In experiments on KH (B1, Fm-3m), the density is 1.47 g/cm³. hybrid DFT (HSE06) gives B2 KH a mass per unit volume of 1.708 g/cm^3, an average nearest-neighbor distance ⟨dNN⟩ of 2.937 angstrom, an a-axis lattice constant of 3.391 angstrom and an average distance from the K site to its 8 nearest neighbors of 2.937 angstrom.
Measurements on unstrained SiC (33R, R3m) find a band gap of 3.0 eV. DFT (r2SCAN) predicts that 33R-SiC (#160) (+1% biaxial strain in the (11-20) plane, other dimensions held) has a theoretical band gap Eg of 2.3 eV.
rev-vdW-DF2 gives rhombohedral NbZrCN (#160) a volume of 12 A^3/atom.
hybrid DFT (HSE06) predicts that hexagonal BaAl₂Sn₃ (#191) (on the lattice of BaGa2Sn3) (remark: doubtful: the k-mesh, or the interpolation on it, may be too coarse) has an electronic DOS in a window of about ±0.2 eV centered on the Fermi energy of 0.340 states/eV per atom.
WC predicts that monoclinic LaO₂ (#12) (remark: without LO-TO splitting) has an ω_max(Γ) of 847 cm^-1.
DFT (PBEsol) predicts that rhombohedral In₃B₂AsSb₄ (#160) has a lowest ω_opt(Γ) (< 0 if imaginary) of 22.45 cm^-1.
HISS predicts that rhombohedral GaB₄P₅ (#160) (remark: doubtful) has a theoretical band gap Eg of 0.5 eV.
HSE12 predicts that tetragonal Pt₂AgAu₅ (#139) has an electronic DOS in a window of about ±0.4 eV centered on the Fermi energy of 0.253 states/eV per atom, a maximum zone-centre phonon frequency ω_max of the modelled cell of 169.1 cm^-1 and an energy of mixing ΔE_mix (reference states: PtAg₃ and PtAu₃, both in space group Pm3̄m) of -18.51 meV atom⁻¹.
Experimentally, unstrained ZnSe (phase not stated) has a band gap of 2.82 eV (6 K, direct, two-photon spectroscopy). TPSS gives rock-salt ZnSe (+2% biaxial strain in the (001) plane) a theoretical band gap Eg of 0.0 eV.
DFT (PBEsol) gives orthorhombic CaMg₂CdO₄ (#65) (-3% biaxial strain in the (001) plane) a strain energy of 18.77 meV atom⁻¹ and an avg. in-plane stress (+ = tension) of -8.959 GPa.
hybrid DFT (HSE06) gives Ni4MnGe3 (Im-3m) (remark: not the ground state) a theoretical band gap Eg of 0.0 eV.
HSE12s predicts that tetragonal Nb₃MoRu₂ (#123) has a polycrystalline shear modulus in the Voigt-Reuss-Hill approximation of 116.2 GPa, an isotropic Young's modulus in the Voigt–Reuss–Hill (VRH) scheme of 302.9 GPa, an elastic stiffness c11 of 471.8 GPa, an elastic stiffness c12 of 160.3 GPa, an elastic stiffness c13 of 148.1 GPa and an elastic stiffness c33 of 458.2 GPa.
DFT (PBEsol) gives TiMoN2 (Pnnm) a lowest ω_opt(Γ) (< 0 if imaginary) of 161.3 cm^-1.
DFT (r2SCAN) predicts that YAu2In (Fm-3m) (on the lattice of ZrAu2In) has an electronic DOS in a window of about ±0.2 eV centered on the Fermi energy of 0.370 states/eV per atom, a directionally averaged bare plasma frequency of 6.509 eV and a direction-averaged ρλ of 11.39 10⁻¹⁶ Ω m².
r2SCAN+rVV10 gives ZnAlSiN3 (P21) a theoretical band gap Eg of 4.0 eV.
vdW-DF gives orthorhombic Y₂ScInN₄ (#65) an effective mass of electrons of 0.23 m_e.